Computed values

TiVO₄ [#119], +2.4% equibiaxial strain in (110) by DFT-PBEsol → magnetic moment 0.16 μB per atom
SVO4F [Pnma] by DFT (r2SCAN) → largest local spin magnetic moment μ_spin 1.870 μB
SrO2 [I4/mmm] by DFT-PBEsol → lowest q = 0 optical phonon frequency ν_opt (minus sign if imaginary) 40.76 cm⁻¹, average electronic part of the relative permittivity 3.375, direction-averaged n(0) 1.837, optical birefringence (extraordinary minus ordinary) 0.073
CaY [#221], under uniaxial strain of -1% in the [110] direction by PET-MAD-S 1.6 (machine-learned potential) → ΔE vs. the undeformed cell 0.318 meV per atom, uniaxial stress σ (positive in tension) -0.251 GPa
Li6Cr2O7 [P21/c] by PBE+U → mean atomic volume 8.9 Å3/atom
In₂GaSb₃ [#44], under uniaxial strain of +2.4% in the [100] direction by PET-OMat-S (machine-learned potential) (remark: without LO-TO splitting) → highest phonon wavenumber at q = 0 (without LO–TO splitting) 190 cm⁻¹
NaBaNbBiO₆ [#216], at 16 GPa by DFT (r2SCAN) → density of states N(E) averaged over approximately EF ± 0.2 eV 0.154 states/eV per atom
ordered AlP₀.₅As₀.₅ [#160], +1.2% equibiaxial strain in (0001) by WC → mean atomic volume 22.1 Å3/atom
MoTi [#221] by BLYP → mean atomic volume 16.4 Å3/atom
GeBiSbS₄ [#119] by DFT (LDA) → enthalpy of formation -0.30 eV atom⁻¹
Li2ClBr [P3m1], +2% biaxial strain in the (0001) plane by RPBE → computed E_gap 5.56 eV
MgZnO2 [P3m1] by DFT-PBEsol → enthalpy of formation -2.10 eV atom⁻¹